Ge(NMe2)4 adsorbed on bare Cu(111), intact molecule, surface coverage 1.14 nm^-2 | r2SCAN+rVV10 | shortest N-Cu bond length between adsorbate and surface 2.29 Å | maximum change in Ge–N bond length upon adsorption 0.077 Å | maximum change in C–N bond length upon adsorption 0.034 Å | maximum change in C–H bond length upon adsorption -0.012 Å